Task: estimate the PBEsol ΔSCF on r2SCAN+rVV10 geometries result for a C atom (in CO2; bonded to 2 O, and to C of the surface) of reacted CO2 (turned into C2H3O2 (with CH3 from the slab, on Si)) on amorphous SiO2 with 4.1 Si-CH3 per nm² (coverage 0.69 per nm²) (remark: not checked against measurements; one small patch, and a learned potential made the glass; other products may be lower).
Answer: C 1s CLS relative to C coordinated to 2 O in an isolated CO₂ molecule -3.55 eV